A two-dimensional crystal of 4H-CdI2 (P63mc) (3-layer) was studied in PBE+D3(BJ), where its cleavage energy equals 0.23 J/m².